Computed values

formula, space group, case, functional, remark, CBM effective mass [mₑ]
rhombohedral Ca3SiN3, "R-3, No. 148", on the lattice of Sr3SiN3, SCAN, -, 0.75
monoclinic C9H14Br6N2O4, "P21, No. 4", on the lattice of C9H14Cl6N2O4, r²SCAN+D3(BJ), -, 1.49
triclinic C34H54Se2, "P-1, No. 2", -, r²SCAN+D3(BJ), doubtful: the cell isn't fully relaxed, 6.61
CSe2, P42/mnm, at 3 GPa, HSE06+D3, -, 0.62
C9H9ClN2O2, P-1, -, rVV10, doubtful, 2.86
CS14, R-3m, at 1 GPa, rVV10, -, 0.47
triclinic Bi2SO5, "P1, No. 1", -, HSE06, -, 0.74
orthorhombic NaB6C, "Amm2, No. 38", "+3% biaxial strain in the (001) plane, other dimensions held", HSE06, -, 0.35
CsPbSb, P63mc, -, optPBE-vdW, -, 0.35
monoclinic ZnYGaSe2Te2, "C2, No. 5", -, HSE06, -, 0.46
C2H5N3O3, Cc, -, HISS, -, 1.92
Hf2ZrSn2Se10, P-3m1, -, rev-vdW-DF2, doubtful: the gap is so narrow that the bands may be inverted, 0.41
KLiTlSb, R3m, -, HSE06, -, 0.28
MoO3-II, -, +4.5% shear strain between [100] and [010], r2SCAN, doubtful, 1.08
Ca2CdO3, P-3m1, on the lattice of Ca2MgO3, WC, -, 0.42
monoclinic C10H8N6, "P21/c, No. 14", +1.12% shear strain between [100] and [010], r²SCAN+D3(BJ), -, 6.62
monoclinic SrZrTi2O7, "C2, No. 5", on the lattice of CaZrTi2O7, revTPSS, doubtful, 2.75
tetragonal ZnMoO4, "I41/a, No. 88", -, vdW-DF-cx, -, 0.77
wurtz-stannite AgCd2GaS4, -, -, r2SCAN, -, 0.17
Cd4Be3S6Se, R3m, -, PBEsol, -, 0.20
WAlO4, C2/m, -1.2% biaxial strain in the (001) plane, r2SCAN, doubtful, 3.33
rhombohedral LuCuO2, "R-3m, No. 166", -, TPSS, -, 0.62
orthorhombic ScHSSe, "Cmc21, No. 36", +2% biaxial strain in the (010) plane, LDA, -, 1.02
rhombohedral Ga2SnI6, "R3, No. 146", -, SCAN+rVV10, doubtful, 0.84
rhombohedral Sc2PbZrO6, "R3, No. 146", -, BLYP, -, 1.55
rhombohedral Rb3TaSeTe3, "R3m, No. 160", -, rSCAN, -, 0.99
scheelite-type LuVO4, -, +0.8% biaxial strain in the (001) plane, PBEsol, -, 2.08
Rb4NaH5, R-3m, -, r2SCAN, doubtful, 0.50
orthorhombic Pb4CdS5, "Immm, No. 71", -, r2SCAN, -, 0.23
trigonal LaGaN2, "P3121, No. 152", -3.6% uniaxial strain along [0001], r2SCAN, doubtful: two programs disagree under PBEsol, 1.14
orthorhombic C5H7Cl2N5, "Pnma, No. 62", -, LDA, -, 2.23
triclinic C18H10Cl2O2S2, "P-1, No. 2", -, r²SCAN+D3(BJ), doubtful, 5.50